crystal & space group & case & theory & remark & result \\
\hline
vacancy-compensated Ba-doped Pca2₁ Hf$_{0.5}$Zr$_{0.5}$O$_2$, Ba on 3.12% of cation sites and vacancies on 1.56% of O sites & - & (111) film at -1% biaxial strain, one quasi-random Zr16Hf15BaO63 cell, uniform polarization reversal with oxygen crossing the cation planes, through Pbcm & r2SCAN+rVV10 & - & volume per cation site at the transition state 32.90 Å³; calculated E$_g$ (at the transition state) 4.12 eV \\
O vacancy near the amorphous HfO$_2$/amorphous In$_2$O$_3$ interface & - & 3.7 Å into the amorphous In2O3 from interface 1, at a site bonded to 3 In & hybrid DFT (HSE06) & one site in one model; shallow levels aren't counted; a lower structure may be missing & thermodynamically stable charge state for all Fermi levels in the gap of amorphous In$_2$O$_3$ 2 e \\
amorphous SiO2 with 4.1 OH per nm² & - & band of the torsion of OH bonded to Si (one mode per cell) at the reacting site before the step O-H* + SiH3(NiPr2) → O-SiH3* + HNiPr2, 1.5 nm² cell & rev-vdW-DF2 & not checked against measurements; one small patch, and a learned potential made the glass; less sure, as it couples to atoms that were held & infrared intensity I$_⊥$ (per cell, field perpendicular to the surface plane) 5.2 km/mol \\
freestanding polar orthorhombic (Pmn2_1) HfO$_2$ (101) slab with 6 cation layers & - & indexed on a 3.4 × 5.1 × 3.8 Å cell, with 1 H2O taken up on each face per 26 Å² cell, faces named by its polarization as cut & one-shot HSE06 on r2SCAN+rVV10 orbitals and geometries & not checked against measurements & parent-crystal ΔE vs. bulk monoclinic (P21/c) 136.2 meV per cation \\
amorphous Y2Si2O7 & - & one Kr atom, at one cell's lowest site, centred 2 Å from the nearest atom of the undisturbed glass, closest contact Kr to O 2.89 Å, at rest & r2SCAN+rVV10 & a learned potential made the glass; bonds of the glass change & highest harmonic vibrational wavenumber of the guest in the rigid glass 140 cm-1; 2nd highest guest harmonic frequency in the frozen-host approximation 130 cm-1; 3rd highest harmonic normal-mode frequency of the gas species with the glass network fixed 80 cm-1 \\
CHCHCCH on Al-terminated NiAl(100) & - & - & rev-vdW-DF2 & - & q$_{ads}$ (Bader) -3.47 e; work function change upon adsorption at one adsorbate per 1.0 nm² -0.10 eV; highest harmonic wavenumber of the adsorbate 2950 cm-1 \\
the aqueous cleavage of the Si-N bond of Si(NH2)(OH)2-NHSiH3 (a cluster model of silicon nitride) by HO2⁻ (keeping its O-O bond) & - & 3 further explicit waters, etchant at 1 mol/L, associative path & ωB97M-V/C-PCM//B3LYP-D4 & this method missed its lab check & G(product complex) − G(separated reactants) at 25 °C -27.0 kJ mol⁻¹ \\
a-SiOₓ (x = 1.5, Si$_{44}$O$_{66}$ model) & - & one Ar atom, at one cell's lowest site, centred 3.01 Å from the nearest atom of the undisturbed glass, closest contact Ar to O 3.06 Å, at rest & r2SCAN+rVV10 & the glass is a bond-switching model & highest harmonic vibrational wavenumber of the guest in the rigid glass 100 cm-1; 2nd highest guest harmonic frequency in the frozen-host approximation 50 cm-1; 3rd highest harmonic normal-mode frequency of the gas species with the glass network fixed 50 cm-1 \\
tetragonal GaAlSb$_2$ & P$\bar{4}$m2, No. 115 & sodium incorporated on the aluminum sublattice, an ordered alloy & r2SCAN+rVV10 & - & N$_{unpaired}$ (q = 0) 0.0; N$_{unpaired}$ (q = -1) 1; N$_{unpaired}$ (q = -2) 0.0; Na site-projected magnetic moment inside the PAW augmentation sphere, defect charge -1 0.01 μ_B \\
tetragonal Ti$_2$N & P4$_2$/mnm, No. 136 & hafnium diffusion by exchange with a vacancy, on Ti's site, paired with a vacancy of Ti & PBEsol on r2SCAN geometries & not checked against measurements & E$_b$(solute–vacancy), with E$_b$ > 0 for attraction 0.17 eV \\
reaction Rh(MeCp)(chd)* + O* → Rh(MeCp)* + cyclo[CH(O)CHCH2CH2CHCH]* on Rh(100) & - & chd: 1,3-cyclohexadiene & RPBE//rev-vdW-DF2 & an adsorbed state has a lower form, perhaps behind a barrier; the path may rise further; only an estimate, as no saddle converged & activation energy relative to the separately adsorbed reactants 1.00 eV \\
cubic RuTi & Pm$\bar{3}$m, No. 221 & scandium diffusion by exchange with a vacancy, on Ti's site, paired with a vacancy of Ti, rich limits set by the pure elements or spontaneous vacancies, ignoring other compounds & DFT (r2SCAN) & this method missed its lab check; an upper bound; diffusion in real samples may be far faster & diffusion activation energy at the equilibrium vacancy concentration under Ru-rich conditions 4.81 eV; diffusion activation energy at the equilibrium vacancy concentration under Ti-rich conditions 6.51 eV \\
reaction Cu(P(CH3)3)(Cp)* → Cu(Cp)* + P(CH3)3* on Cu(111) & - & - & harmonic transition-state theory on r2SCAN+rVV10//rev-vdW-DF2 & the same calculation in rev-vdW-DF2 missed its lab check on barriers & base-10 logarithm of the forward reaction rate constant in s⁻¹ at 200 °C 7.0; base-10 logarithm of the forward reaction rate constant in s⁻¹ at 300 °C 7.9; base-10 logarithm of the forward reaction rate constant in s⁻¹ at 400 °C 8.4; base-10 logarithm of the per-site reverse rate constant in s⁻¹ at 300 °C and unit coverages 5.9; log10 of the reaction probability per incident gas molecule at 300 °C 0.0 \\
an As vacancy near the interface of Al2O3 on In0.5Ga0.5As(110) & - & 0.6 Å into the In0.5Ga0.5As from interface 1, the upper (110) face of In0.5Ga0.5As against Al2O3, at a site bonded to 1 Al + 2 Ga + 1 In & HISS & one site in one model; a metastable level in HSE06; includes a wider rearrangement of the stack; not converged with the cell's size; the same calculation in HSE06 missed its lab check & ε(0/-1) − E$_{VBM}$, In$_{0.5}$Ga$_{0.5}$As 0.30 eV \\
zircon-type HfSiO$_4$ & - & yttrium incorporated on the hafnium sublattice complexed with a silicon-on-hafnium antisite, charge 0, spin 1/2, about Cs symmetry & PBEsol on HSE06 geometries & a lower, rearranged state exists & integrated spin density summed over all Hf sites -0.01 electrons; integrated spin density summed over all O sites 1.02 electrons; integrated spin density summed over all Si sites -0.01 electrons; integrated spin density summed over all Y sites 0.00 electrons \\
β-Si$_3$N$_4$(0001) slab capped with 6.0 NH$_2$/nm² and 6.0 NH/nm² & - & etch step (*N)2(*NH)Si(OH) + HCl(g) → (*N)2(*NH)SiCl + H2O(g) (HCl replacing OH), 1.50 nm² cell & HSE06-D3(BJ)//r2SCAN+rVV10 & not checked against measurements & relative energy of the separated products (separated reactants = 0) 0.21 eV; ΔE (separated reactants → adsorbed products) -0.23 eV; desorption energy of the gas-phase product 0.44 eV \\
In$_2$O$_3$ in the amorphous phase & - & O atom (bonded to 3 In; 3.14 Å from the defect) at an O vacancy holding one H (charge +1; as H on metal; the missing O was bonded to 4 In; nearest metals In at 2.0 Å, In at 2.3 Å, In at 2.4 Å, In at 2.8 Å and In at 4.0 Å) & DFT (r2SCAN) & not checked against measurements; a learned potential made the glass; without the cell's charged background, about 0.2 eV higher per unit of positive charge; with the core hole its sign may differ & initial-state O 1s core-level shift (CLS) from the mean O binding energy in the defect-free film -0.55 eV; initial-state contribution to the O 1s binding energy shift, referenced to the same atom with no defect present 0.14 eV \\
cubic Ir & Fm$\bar{3}$m, No. 225 & F_Ir–O_Ir defect pair, with both F and O off-center,, 108-site supercell, 2.69 Å apart, on lattice sites 3.85 Å apart, sharing 2 host neighbours, F beside 3 Ir, O beside 3 Ir & RPBE on rescaled r2SCAN geometries & the same calculation in r2SCAN missed its lab check on indium's pairs in Cu and Ag; may include binding to the vacancies beside the guests; the interaction reaches far, so further shells and periodic images may matter & pair binding energy (positive when binding is favorable) 0.187 eV \\
Gd,F-codoped polar orthorhombic HfO$_2$ (Pca2₁) with Gd on 12.5% of cation sites and F on 6.25% of anion sites & - & stress-free, one quasi-random Hf28Gd4O60F4 cell, uniform polarization reversal with the polar and spacer layers swapping roles & DFT (PBEsol) & the same calculation in r2SCAN+rVV10 missed its lab check; another path to the same state is lower; real films switch at far lower fields & intrinsic coercive field for forward switching, from the steepest slope of the energy path 18.7 MV/cm; theoretical intrinsic coercivity from the steepest slope of the polarization-reversal path, backward 8.0 MV/cm \\
Si & - & substitutional selenium complexed with substitutional platinum, net spin 0 μB at charge +2 and 1 μB at charge +1 & DD-r2SCAN & - & mass-weighted displacement ΔQ between charge states +2 and +1 1.63 amu^½ Å; maximum ionic displacement between the +2 and +1 charge states 0.10 Å \\
hexagonal La$_2$O$_3$ & - & missing lanthanum atom complexed with aluminum incorporated on the lanthanum sublattice, charge -3, C1 but nearly Cs symmetry, local vibrational mode: the highest of 4 & DFT (r2SCAN) & its lab check passed, but had no case like this & harmonic wavenumber ν̃ 696 cm-1 \\
cubic RuAl & Pm$\bar{3}$m, No. 221 & tantalum atoms randomly occupying aluminum lattice sites, 2.8 per 100 lattice sites, or 6% of the Al sites & DFT (PBEsol) & - & typical nearest-neighbour Ta–Ta separation 4.71 Å; typical separation of Ta from its nearest Al neighbour 2.97 Å; typical separation of Ta from its nearest Ru neighbour 2.60 Å; typical nearest-neighbour Al–Al separation 2.96 Å; typical separation of Al from its nearest Ru neighbour 2.57 Å; typical nearest-neighbour Ru–Ru separation 2.96 Å \\
alpha-Al$_2$O$_3$ & - & hafnium incorporated on the aluminum sublattice complexed with hafnium incorporated on the aluminum sublattice, charge -1, spin 1/2, about Ci symmetry, nucleus: Al with 6 O at 1.74 to 2.05 Å, 3.34 Å from the atom with the most spin, mean of 2 alike & hybrid DFT (HSE06) & - & ²⁷Al C$_Q$ -10.1 MHz; quadrupolar asymmetry parameter η$_Q$ 0.26; integrated spin magnetization in the atom's Voronoi volume 0.003 electrons; s-orbital spin population in the atom's PAW sphere 0.002 electrons; atomic p spin population ρ$_p$ (PAW sphere) 0.002 electrons; integrated d spin density inside the atomic PAW sphere 0.001 electrons \\
β-Ga$_2$O$_3$ & - & selenium incorporated on the oxygen sublattice, charge +3, spin 1/2, on the O site with 3 Ga at a mean 1.91 Å, about C1 symmetry, nucleus: Se with 1 O at 1.78 Å and 3 Ga at 2.51 to 2.89 Å, part of the defect and with the most spin & r2SCAN on HSE06 geometries & this charge is never the stable one; the isotropic part lacks core polarization; in a test radical the isotropic part was over 25% off the all-electron value & A$_{iso}$(⁷⁷Se) 108 MHz; ⁷⁷Se dipolar hyperfine constant T (A∥ = A$_{iso}$ + 2T) 341 MHz \\